Calculated properties

With PET-OMat-S (machine-learned potential), we obtain for Si$_2$GeC (I2$_1$2$_1$2$_1$, No. 24) a VRH shear modulus G of 91.66 GPa, a Hill-averaged Young's modulus of 219.8 GPa and an excess enthalpy over a mechanical mixture of P-4m2 Si$_3$Ge and P-4m2 GeC$_3$ of -58.53 meV/atom.
Calculations on Sn$_4$GeSi$_3$ (Pm, No. 6) with revTPSS yield an E$_f$ of 0.14 eV/atom.
With HSE06, we obtain for Cl on the O site (ClO) (next to 1 Fe and 1 Nb) in barium iron niobate (Ba$_2$FeNbO$_6$) (P4/mmm, No. 123) (16.7% Cl doping) (remark: not the ground state) a total spin magnetic moment of the cell of 4.08 Bohr magnetons and a maximum local spin moment of 3.859 Bohr magnetons.
With PET-OMat-S+D3(BJ) (machine-learned potential), we obtain for Al$_6$P$_2$As$_3$Sb (010) (Cm, No. 8) (12.1 Å thick layer) a surface energy γ of 0.89 J/m2.
Calculations on a neutral Si vacancy in SiGeO4 (P-4m2) (24-atom cell) with LDA yield a total spin magnetic moment of the cell of 4 Bohr magnetons and a maximum local spin moment of 0.738 Bohr magnetons.
Calculations on the (110) surface of Ru2FePb (Fm-3m) (11.0 Å film) with PBE yield a magnetic moment per atom of 0.99 Bohr magnetons per atom.
With PBE, we obtain for a neutral O vacancy defect (VO) in MgZnO$_2$ (R-3m, No. 166) (28-atom cell, chemical potentials of the pure elements) a defect formation energy of 4.90 eV.
Calculations on rutile germanium dioxide (101) (7.2 Å thick layer) with PET-MAD-S 1.6 (machine-learned potential) yield a surface energy γ of 1.74 J/m2.